Formula & Space group & System & Method & Mixing energy [meV/atom] & Interaction parameter [eV per shared site] & Density [g/cm³] & Volume above Vegard's law [%] \\
\hline
Al1.958Dy0.042O3 & R-3c & random alloy & r²SCAN & 19.0 & 2.333 & 4.15 & 0.0 \\